First-principles data

We ran HISS on Cs<sub>2</sub>TeBr<sub>4</sub>I<sub>2</sub> [I4/mmm] and found that its lowest ω<sub>opt</sub>(Γ) (< 0 if imaginary) is 11.08 cm-1. When MgAsPN<sub>4</sub> [Cc] is calculated with DFT-PBEsol, the electron effective mass m* is 0.44 m_0.